Computed values

| formula | symmetry | method | result |
|---|---|---|---|
| BaGaN | Pmma, no. 51 | r²SCAN+rVV10 | nearest neighbours (Ga–N) 1.92 Å; nearest neighbours (Ba–N) 2.83 Å |
| Ba2EuReO6 | I4/m, no. 87 | DFT (r2SCAN) | nearest neighbours (Re–O) 1.94 Å; nearest neighbours (Eu–O) 2.33 Å; nearest neighbours (Ba–O) 2.83 Å |
| ZrTe2Br5 | C2/m, no. 12 | r²SCAN+rVV10 | nearest neighbours (Zr–Br) 2.53 Å; nearest neighbours (Te–Te) 2.71 Å |
| MgSnN | C2/m, no. 12 | r²SCAN+rVV10 | nearest neighbours (Mg–N) 2.05 Å; nearest neighbours (Sn–N) 2.09 Å |
| Ni4CBi2 | I4/mmm, no. 139 | DFT (r2SCAN) | nearest neighbours (Ni–C) 1.81 Å; nearest neighbours (Ni–Bi) 2.77 Å |
| LiTl2PaSe4 | P2/m, no. 10 | r²SCAN+rVV10 | nearest neighbours (Pa–Se) 2.68 Å; nearest neighbours (Li–Se) 2.75 Å; nearest neighbours (Tl–Se) 3.24 Å |
| AgGa5Sn | P4/mmm, no. 123 | DFT (r2SCAN) | nearest neighbours (Ag–Ga) 2.88 Å; nearest neighbours (Ga–Ga) 2.88 Å; nearest neighbours (Ga–Sn) 2.95 Å |
| GaTi5Se8 | P1 | DFT (r2SCAN) | nearest neighbours (Ti–Se) 2.48 Å; nearest neighbours (Ga–Se) 2.78 Å |
| Ta3Nb4W4 | C2/m | DFT (r2SCAN) | nearest neighbours (Nb–W) 2.75 Å; nearest neighbours (Ta–W) 2.78 Å; nearest neighbours (Ta–Ta) 2.82 Å |
| Cs4KF5 | I4/m | DFT (r2SCAN) | nearest neighbours (K–F) 2.71 Å; nearest neighbours (Cs–F) 2.92 Å |
| ordered NpBr0.5Cl2.5 | Pm, no. 6 | r²SCAN+U | nearest neighbours (Np–Cl) 2.90 Å; nearest neighbours (Np–Br) 3.05 Å |
| CaY2Pt2 | P4/mbm, no. 127 | DFT (r2SCAN) | nearest neighbours (Y–Pt) 3.00 Å; nearest neighbours (Ca–Pt) 3.04 Å |
| Sc2Mo4Co3C3 | C2/c, no. 15 | DFT (r2SCAN) | nearest neighbours (Mo–C) 2.05 Å; nearest neighbours (Sc–C) 2.35 Å; nearest neighbours (Mo–Co) 2.61 Å |
| LiCa2ReN4 | P21/m, no. 11 | DFT (r2SCAN) | nearest neighbours (Re–N) 1.81 Å; nearest neighbours (Li–N) 2.00 Å; nearest neighbours (Ca–N) 2.46 Å |
| PuTe2Se | Cmcm, no. 63 | r²SCAN+rVV10 | nearest neighbours (Pu–Se) 2.94 Å; nearest neighbours (Te–Te) 3.02 Å |
| Ca2Rh3As | R-3m, no. 166 | DFT (r2SCAN) | nearest neighbours (Rh–As) 2.55 Å; nearest neighbours (Ca–Rh) 2.93 Å |